formula & symmetry & functional & site-averaged persistent magnetic moment μ_Cr in DMFT [Bohr magnetons] \\
\hline
HgCr2S4 & Fd-3m & r²SCAN+DMFT at 600 K with a fixed double counting & 3.07 \\